1. LiNa2Sb (P63/mmc): r2SCAN meta-GGA harmonic mean of the directional hole effective masses 0.467 m_e
2. At6F3La2Y (Cm): r²SCAN+rVV10 harmonic mean of the directional hole effective masses 0.516 m_e, formation energy referenced to the R3m phases of LaFAt2 and YFAt2 3.955 meV/atom
3. As2Cs3Cu2Rb (Pm): vdW-DF3-opt1 harmonic mean of the directional hole effective masses 1.030 m_e
4. pseudocubic P4Si3 (P-43m): TPSS harmonic mean of the directional hole effective masses 0.313 m_e